1. OH-terminated m-HfO2(-111) (terminal OH: 2.3 nm⁻², bridging OH: 2.3 nm⁻²), Hf atom (in HfI3; bonded to 3 I, and to 3 O of the surface) of reacted HfI4 (split into HfI3 (on Hf and O) and I (on Hf)), coverage 0.76 × 10¹⁴ cm⁻²: PBEsol ΔSCF on r²SCAN+rVV10 geometries (remark: its lab check passed, but had no case like this; its calibration, in a metal, may not carry over; other products may be lower; less sure for a transition metal in a compound) BE(Hf 4f7/2) relative to E_vac of the surface prior to adsorption (single-line experimental calibration) 21.47 eV
2. clean Pt(111) vs. SiOCH modelled as methylated a-SiO2 with 2.8 Si-CH3/nm² and 1.4 OH/nm², initial uptake of tricarbonyl(trimethylenemethane)ruthenium after the inhibitor bis(dimethylamino)dimethylsilane (100 Pa; a full layer wherever it stays), precursor pressure at the surface 10 Pa: transition-state theory on optB88-vdW//r²SCAN+rVV10 (no better than guessing on published processes) (remark: r2SCAN+rVV10 missed its lab check on sticking probabilities; first steps on ideal surfaces, not a film's selectivity; one patch of a glass that a learned potential made; the limits are for a further step that takes 1 s or no time; the slab may have a lower form; this approach missed its lab check on selectivity; uptake on Pt(111) may be too high; uptake on SiOCH may be too high) lower limit of log_10[R_uptake(Pt(111))/R_uptake(SiOCH)] at 150 °C 17.2, lower limit of log_10[R_uptake(Pt(111))/R_uptake(SiOCH)] at 250 °C 14.8, lower limit of log_10[R_uptake(Pt(111))/R_uptake(SiOCH)] at 350 °C 13.1, maximum log10 ratio of uptake rates, Pt(111) over SiOCH, at 150 °C (upper bound) 19.5, maximum log10 ratio of uptake rates, Pt(111) over SiOCH, at 250 °C (upper bound) 16.7, maximum log10 ratio of uptake rates, Pt(111) over SiOCH, at 350 °C (upper bound) 14.7